DFT results

Pt₂CuGa (100) (#139), slab thickness = 4.0 Å; r2SCAN+SOC; surface energy per unit area: 1.8 J/m^2
CuGe2P3 (Cc), Bi substituting for Ge (site 1 of 2), 1 in 12; r2SCAN+D3(BJ); calculated E_gap (HOMO-LUMO): 0.000 eV
BaSrCa₂Zn₂N₄ (#38); mTASK; hole conductivity effective mass (directional harmonic mean): 0.714 m0
Si (#206), Ga at a substitutional site (Ga(Si)), 1/64 substitution; DFT (r2SCAN) (remark: doubtful); net μ_spin per cell: 0.465 Bohr magnetons; largest on-site spin moment: 0.055 Bohr magnetons
YPd₄Au₃ (#51), Cd atom occupying a Pd lattice site (Cd(Pd)) (site 1 of 2), 1/16 substitution; DFT (r2SCAN); energy of substitution: 0.1 eV
Ta₄Nb₅ (100) (#139), slab thickness = 14.7 Å; MACE-MPA-0 (machine-learned potential); surface energy per unit area: 2.5 J/m^2
Ga₁₃C₂ (#166); DFT (r2SCAN); atomic volume: 19 A^3/atom
Rb₂PdBr₄Cl₂ (#139), neutral Pd on the Br site (Pd(Br)), calculated in a cell of 36 atoms; hybrid DFT (HSE06); calculated widest DOS gap near the Fermi level EF: 0.536 eV; calculated E_gap (HOMO-LUMO): 0.000 eV
Pb6SSe2Te3 (P1), Sb substituting for Te (site 2 of 3), 1 in 6; hybrid DFT (HSE06); calculated widest DOS gap near the Fermi level EF: 0.468 eV; calculated E_gap (HOMO-LUMO): 0.000 eV
V₃Pd₄ (#65), Zn atom occupying a Pd lattice site (Zn(Pd)) (15-fold site), 1/16 substitution; DFT (r2SCAN); density of electronic states g(E) within roughly 0.4 eV on either side of the Fermi level: 0.805 states/eV per atom
Ga₃AlN₃P (#6); LMBJ; calculated widest DOS gap near the Fermi level EF: 0.901 eV; calculated E_gap (HOMO-LUMO): 0.901 eV
Mg₂IrInO₆ (#146), neutral Ir interstitial (Irᵢ), 40 atoms per supercell, pure elements as reference; r2SCAN+rVV10 (remark: not the ground state; doubtful: it includes the strain energy of another functional's geometry); formation energy E_f: 1.5 eV